First-principles data

Within HSE06, LaHPo (space group P-6m2, no. 187) is found to have a calculated minimum direct energy gap of 2.53 eV, a calculated electronic band gap Eg with SOC included of 1.54 eV and a calculated min. direct gap (incl. SOC) of 1.92 eV.

YAu6Zn6 (space group Immm, no. 71) was studied in r2SCAN, where its heat of formation equals -0.4 eV per atom.

LaYCrN4 (space group P21/m) was studied in r2SCAN, where its electron occupation of the 5d subshell per lanthanum atom equals 1.3, its mean energy of the filled lanthanum 5d states measured from the valence band edge equals -2.42 eV, its electron occupation of the 4f subshell per lanthanum atom equals 0.2, its mean energy of the filled lanthanum 4f states measured from the valence band edge equals -1.54 eV, its electron occupation of the 4d subshell per yttrium atom equals 1.3 and its mean energy of the filled yttrium 4d states measured from the valence band edge equals -2.34 eV.

K2ThSe3 (space group C2/m, no. 12) was studied in r2SCAN+rVV10, where its energy offset between the first and second valence bands equals 0.00 eV.

Within r2SCAN, Gd3NCl6 (space group P-1, no. 2) is found to have an energy above hull (E_hull) of 0.0 meV per atom, an E_coh of 4.96 eV per atom and a ρ_calc of 4.77 g cm⁻³.

Within r2SCAN+rVV10, Rb2GeCl6 (space group Fm-3m) is found to have a m*_DOS (electrons) of 0.51 m_e, a conduction-band effective DOS at room temperature of 9.2e+18 per cm³, an energy of the next conduction band above the lowest one of 4.31 eV, a hole mass of 2.0 m_e, a m*_DOS,h of 7.6 m_e and an effective density of states for holes at room temperature of 5.2e+20 per cm³.

Within r2SCAN, BaSr14Mg (space group Amm2) is found to have a bulk modulus B0 of 12 GPa.

NaSr2WO6 (space group P2_1/c, no. 14) was studied in r2SCAN, where its ⟨q_Bader⟩(Na) equals 0.87 e, its ⟨q_Bader⟩(Sr) equals 1.64 e, its ⟨q_Bader⟩(W) equals 3.13 e and its ⟨q_Bader⟩(O) equals -1.21 e.

Within r2SCAN+rVV10, InPaBr6 (space group C2/m, no. 12) is found to have a main component Vzz of the EFG tensor at In of -2.57 ×10²¹ V/m², a (Vxx − Vyy)/Vzz at the In site of 0.13, an In quadrupolar coupling constant CQ (absolute value) of 47.9 MHz, a highest In NQR frequency of 7.97 MHz, a main component Vzz of the EFG tensor at Pa of -5.93 ×10²¹ V/m² and a (Vxx − Vyy)/Vzz at the Pa site of 0.27.

ZrNiSi2 (space group Immm, no. 71) was studied in r2SCAN, where its ε1 at 633 nm equals 6.5 and its dielectric loss factor ε″ at 633 nm wavelength equals 20.

Sc3Rh7As4 (space group C2/m) was studied in r2SCAN, where its minimum rhodium–arsenic bond distance d_min equals 2.35 Å, its minimum scandium–arsenic bond distance d_min equals 2.77 Å and its minimum scandium–rhodium bond distance d_min equals 2.83 Å.

Cs2Ag2PdBr6 (space group C2/m, no. 12) was studied in r2SCAN+rVV10 shifted to the HSE06 gap, where its n(0) equals 2.01, its high-frequency dielectric constant equals 4.04, its RI at 589 nm equals 2.14, its static electronic birefringence equals 0.234, its optical anisotropy Δn (589 nm) equals 0.343 and its energy at which direct absorption first reaches 1 per micrometre equals 2.70 eV.

Sc2ZrZn3 (space group P4/mmm, no. 123) was studied in r2SCAN, where its Weiss temperature equals 47 K.

Within r2SCAN, Y3Mg2RhIr2Zn (space group Amm2, no. 38) is found to have an electronic density of states at the Fermi level N(EF) of 0.48 per eV per atom.

SrCuSeF (space group P4/nmm, no. 129) was studied in GW (G0W0@r2SCAN), where its spectral weight of the quasiparticle peak at the VBM equals 0.74 and its spectral weight of the quasiparticle peak at the CBM equals 0.81.

NaIF4 (space group I4/mcm, no. 140) was studied in r2SCAN shifted to the HSE06 gap, where its energy at which direct absorption first reaches 1 per micrometre equals 4.48 eV, its calculated absorption onset energy minus bandgap equals 0.18 eV, its energy at which direct absorption first reaches 10 per micrometre equals 6.04 eV, its direct absorption coefficient at 589 nm equals 0.00 per μm and its ideal PCE at 0.5 μm absorber thickness (direct transitions only) equals 0.0 %.